Calculated properties

At the r²SCAN ΔSCF on r²SCAN+rVV10 geometries level, a surface Hf atom (bonded to 3 O and 3 F, and to F of the adsorbate; 2.7 Å below the adsorbate-free surface's top heavy atom) beside intact adsorbed XeF2 on a-HfO2 (6.7 F/nm²) (coverage 0.84 per nm²) (remark: its lab check passed, but had no case like this; one small patch, and a learned potential made the glass; the surface is metastable, as it has a lower form; its calibration, in a metal, may not carry over; at best metastable, as a reacted form is lower; less sure for a transition metal in a compound) shows a Hf 4f7/2 core ionization energy (relative to the vacuum level of the surface with no adsorbate, calibrated using one experimental peak) of 22.72 eV.

According to DD-PBE0 on HSE06 geometries, C on O's site next to C on O's site in HfZrO4 (space group Pc) (polar orthorhombic phase, Hf and Zr in alternate (001) planes, charge -1, spin 1/2, on the O site with 2 Hf and 2 Zr at a mean 2.19 Å and the O site with 2 Hf and 2 Zr at a mean 2.19 Å, about C1 symmetry, nucleus: Hf with 6 O at 2.04 to 2.28 Å and 1 C at 2.48 Å, 3.55 Å from the atom with the most spin, mean of 2 alike) (remark: this charge is never the stable one) has a spin density integrated over the atom's Voronoi cell of 0.066 electrons.

At the HSE06//r²SCAN+rVV10 level, (2×1) Si(100) with H on every dimer atom, one each, plus 2.5 adsorbed HF per nm² (1.18 nm² cell) (remark: a rebuilt layer, which a real surface needn't reach; r2SCAN+rVV10 missed its lab check on level shifts) shows a vacuum-level shift ΔE_vac from the unmodified surface, with the slab-interior potential as reference of 0.41 eV.

At the PBEsol on HSE06 geometries level, C on O's site next to F on O's site in monoclinic ZrO2 (space group P21/c) (charge 0, spin 1/2, on the O site with 4 Zr at a mean 2.21 Å and the O site with 3 Zr at a mean 2.09 Å, about C1 symmetry) (remark: this charge is never the stable one) shows a total net spin on carbon atoms of 0.62 electrons, a total net spin on fluorine atoms of 0.00 electrons, a total net spin on oxygen atoms of 0.23 electrons and a total net spin on zirconium atoms of 0.14 electrons.

According to DFT-r2SCAN, nickel-site rhenium (ReNi) in Ni2Si (space group Pnma) (the lowest of the inequivalent sites) (remark: not checked against measurements) has a dissolution energy of Re with elemental bulk Re and Ni as reference states of 1.01 eV.

According to RPBE, an intact Si–O bond close to the interface of SiO2 on Si0.75Ge0.25(001) strained to the Si lattice (0.6 Å into the Si0.75Ge0.25 from interface 1, total charge 0, reaction: Si-O + HF → Si-F + H-O) (remark: one path at one site in one model; not checked against measurements) has an energy change from the isolated neutral site and gaseous HF to the initial state of 0.56 eV, a TS energy referenced to the separated reactants, neutral site and gas-phase HF of 1.52 eV and a FS energy referenced to the separated reactants, neutral site and gas-phase HF of 1.26 eV.

According to optB88-vdW//rev-vdW-DF2, the reaction (CH3)2NNH2* → CH3N(CH2)NH2* + H* on Mo(110) precovered with 10.7 CO per nm² (1.12 nm² cell) (remark: the same calculation in rev-vdW-DF2 missed its lab check on clean surfaces' barriers; the barrier may be too high, as the path starts above the reactants' lowest state; further bonds break past the saddle) has a reaction barrier measured from the adsorbed reactant of 1.04 eV and a transition-state energy relative to that on the clean surface, both referenced to the gas phase of 1.39 eV.

At the ωB97M-V/C-PCM//B3LYP-D4 level, the step Si(OH)3(N(CH3)(SiH3)) + HF → SiH3(NHCH3) + SiF(OH)3 in aqueous medium (undissociated molecules at 1 mol/L in pure water, no explicit solvent) (remark: checked against only a few measurements) shows a ΔG of reaction (25 °C) of -79.1 kJ mol⁻¹.